With HSE, we obtain for the (101) surface of Hf2ON2 (I4/mmm) (ending in N over Hf, from the bulk band edges) an E_vac − E_VBM of 5.64 eV.
With r²SCAN, we obtain for the (111) thiospinel FeRh2S4 surface (Rh termination above Fe, from the bulk band edges) an E_vac − E_VBM of 3.94 eV.
With HSE, we obtain for the (001) O2V surface (#130) (O2V termination above O2V, from the bulk band edges) an E_vac − E_VBM of 6.44 eV.
Calculations on the (100) monoclinic O6WY2 surface (a half layer of YO2 termination above O, from the bulk band edges) with r²SCAN yield an E_vac − E_VBM of 6.76 eV.
Calculations on the (11-1) surface of LaSc3(BO3)4 (C2/c) (ending in 3 O over ScO, from the bulk band edges) with r²SCAN yield an E_vac − E_VBM of 6.95 eV.
Calculations on the (10-10) CdSe surface (#186) (a half layer of Cd2Se2 termination above CdSe, from the bulk band edges) with HSE yield an E_vac − E_VBM of 6.39 eV. When CdSe (phase not stated) is measured, the ionisation energy is 6.62 eV (photothreshold).
Calculations on the (11-1) surface of Cu2Ga2TeS3 (C2) (ending in CuGaTeS over Cu, from the bulk band edges) with HSE yield an E_vac − E_VBM of 5.59 eV.
Calculations on the (001) Bi4P6Se18 surface (#2) (Se termination above Se and 3 Se, from the bulk band edges) with HSE yield an E_vac − E_VBM of 6.11 eV.
With r²SCAN, we obtain for the (001) GaNbO4 surface (#12) (2 O termination above Ga, from the bulk band edges) an E_vac − E_VBM of 7.50 eV.
With HSE, we obtain for the (210) BCa2FN2 surface (#62) (N termination above F, from the bulk band edges) an E_vac − E_VBM of 4.96 eV.
With HSE, we obtain for the (010) Ba3BrGaS4 surface (#62) (Ba termination above S, from the bulk band edges) an E_vac − E_VBM of 4.40 eV.
With r²SCAN, we obtain for the (001) surface of K6Ti2O7 (P21/c) (ending in O over K and TiO, from the bulk band edges) an E_vac − E_VBM of 4.99 eV.